Crystal, Symmetry, Theory, Net magnetic moment [μB/atom]
Ti2Ni9Rh, P4/mmm, r2SCAN meta-GGA, 0.0
Zn3Mn3O8, C2/m, r2SCAN meta-GGA, 0.8
MnCoAs, Pnma, r2SCAN meta-GGA, 1.0
Bi4F15, R-3c, r2SCAN meta-GGA, 0.0
CeNiSi2, Cmcm, r2SCAN meta-GGA, 0.0
Ca2NiRuO6, C2/m, r2SCAN meta-GGA, 0.0
BiMn7O12, Cm, r2SCAN+U, 1.4
T′-lanthanum cuprate, -, r2SCAN meta-GGA, 0.0
In6IrO12, R-3, r2SCAN meta-GGA, 0.0
CoCrTe4, P2/m, r2SCAN+rVV10, 0.0
CrP2Se6, R3, r2SCAN+rVV10, 0.2
Sc2CrC3, Pbam, r2SCAN meta-GGA, 0.2
SrTcBr6, C2/m, r2SCAN+rVV10, 0.0
Yb2Cr2C3, C2/m, r2SCAN meta-GGA, 0.0
CaLaBiFeO6, Pc, r2SCAN meta-GGA, 0.4
EuBr2F, P63/mmc, r2SCAN+rVV10, 1.5